| crystal | symmetry | case | functional | remark | net p-electron spin within the atom's projector augmented-wave sphere [electrons] |
|---|---|---|---|---|---|
| monoclinic HfO2 | P21/c | Tc on Hf's site, charge +1, spin 1, about C1 symmetry, nucleus: O with 1 Tc at 1.99 Å and 2 Hf at 2.09 Å, 1.99 Å from the atom with the most spin | HSE06 hybrid DFT | - | 0.016 |
| w-aluminum nitride | - | Cd$_\text{Al}$ center, charge 0, spin 1/2, about C3v symmetry, nucleus: N with 3 Al at 1.83 to 1.87 Å and 1 Cd at 2.12 Å, 3.49 Å from the atom with the most spin, mean of 3 alike | HSE06 hybrid DFT | - | 0.042 |
| rutile germania | - | Ir$_\text{Ge}$ center, charge +1, spin 1, about D2h symmetry, nucleus: O with 2 Ge at 1.89 to 1.95 Å and 1 Ir at 1.93 Å, 1.93 Å from the atom with the most spin, mean of 4 alike | HSE06 hybrid DFT | - | 0.106 |
| hexagonal lanthana | - | Y$_\text{La}$–H$_\text{i}$ center, charge 0, spin 1/2, about Cs symmetry, nucleus: O with 1 Y at 2.24 Å, 3 La at 2.38 to 2.46 Å and 1 H at 2.56 Å, 2.56 Å from the atom with the most spin | HSE06 hybrid DFT | this charge is never the stable one | 0.034 |
| theta-aluminum oxide | - | Ga$_\text{Al}$–V$_\text{O}$ center, charge +1, spin 1/2, on the Al site with 4 O at a mean 1.77 Å and the O site with 3 Al at a mean 1.83 Å, about Cs symmetry, nucleus: O with 3 Al at 1.77 to 1.89 Å, 3.39 Å from the atom with the most spin, mean of 2 alike | HSE06 hybrid DFT | this charge is never the stable one | 0.008 |
| rutile titania | - | Ir$_\text{Ti}$ center, charge +2, spin 3/2, about D2h symmetry, nucleus: O with 1 Ir at 1.90 Å and 2 Ti at 2.06 Å, 1.9 Å from the atom with the most spin, mean of 4 alike | HSE06 hybrid DFT | - | 0.210 |
| wurtzite GaN | P63mc | Ca on Ga's site next to Ge on Ga's site, charge +1, spin 1/2, about C1 symmetry, nucleus: N with 4 Ga at 1.92 to 1.96 Å, 2.88 Å from the atom with the most spin | HSE06 hybrid DFT | - | 0.045 |
| rutile stannic oxide | P4$_2$/mnm, No. 136 | Nb$_\text{Sn}$–Zn$_\text{Sn}$ center, charge +1, spin 1, about C1 symmetry, nucleus: O with 2 Sn at 2.20 to 2.21 Å and 1 Zn at 2.22 Å, 2.88 Å from the atom with the most spin | HSE06 hybrid DFT | - | 0.736 |
| monoclinic zirconium dioxide | - | Ir$_\text{Zr}$ center, charge +2, spin 3/2, about C1 symmetry, nucleus: O with 1 Ir at 1.87 Å and 2 Zr at 2.18 to 2.25 Å, 1.87 Å from the atom with the most spin | HSE06 hybrid DFT | - | 0.216 |
| bixbyite yttria | - | Co$_\text{Y}$ center, charge -2, spin 1, on the Y site with 6 O at a mean 2.28 Å, about C1 symmetry, nucleus: O with 1 Co at 2.09 Å and 3 Y at 2.22 to 2.29 Å, 2.09 Å from the atom with the most spin | HSE06 hybrid DFT | - | 0.013 |
| monoclinic gallium(III) oxide | - | Mg$_\text{Ga}$–N$_\text{O}$ center, charge +3, spin 1/2, on the O site with 3 Ga at a mean 1.91 Å and the Ga site with 6 O at a mean 2.00 Å, about C1 symmetry, nucleus: O with 1 N at 1.34 Å and 2 Ga at 2.03 to 2.25 Å, 1.34 Å from the atom with the most spin | HSE06 hybrid DFT | - | 0.106 |
| ordered Hf$_{0.5}$Zr$_{0.5}$O$_2$ | Pc, No. 7 | Mn$_\text{Hf}$ center, polar orthorhombic phase, Hf and Zr in alternate (001) planes, charge +1, spin 2, about C1 symmetry, nucleus: O with 1 Mn at 1.97 Å, 1 Zr at 2.41 Å and 1 Hf at 2.51 Å, 1.97 Å from the atom with the most spin | HSE06 hybrid DFT | a state with opposed spins is lower; the ground state is unsure | 0.649 |
| IGZO | P2/m, No. 10 | N$_\text{O}$–V$_\text{In}$ center, Ga and Zn ordered in rows, charge -1, spin 1/2, on the In site with 6 O at a mean 2.19 Å and the O site with 1 Ga and 3 In at a mean 2.15 Å, about C1 symmetry, nucleus: O with 2 Ga at 1.88 to 1.95 Å and 2 Zn at 2.00 to 2.25 Å, 2.72 Å from the atom with the most spin | HSE06 hybrid DFT | this charge is never the stable one | 0.021 |
| ZrSiO4 | I41/amd | P on Si's site next to P on Si's site, charge +1, spin 1/2, about Cs symmetry, nucleus: O with 1 P at 1.52 Å and 2 Zr at 2.27 to 2.34 Å, 2.27 Å from the atom with the most spin | HSE06 hybrid DFT | this charge is never the stable one | -0.001 |
| β-silicon nitride | - | Sc$_\text{Si}$ center, charge 0, spin 1/2, about Cs symmetry, nucleus: N with 2 Si at 1.74 Å and 1 Sc at 2.06 Å, with the most spin | HSE06 hybrid DFT | - | 0.455 |
| bixbyite indium(III) oxide | - | Mo$_\text{In}$–N$_\text{O}$ center, charge +1, spin 1/2, on the In site with 6 O at a mean 2.19 Å, about C1 symmetry, nucleus: N with 1 Mo at 1.76 Å and 3 In at 2.25 to 2.46 Å, part of the defect, 1.76 Å from the atom with the most spin | HSE06 hybrid DFT | - | -0.060 |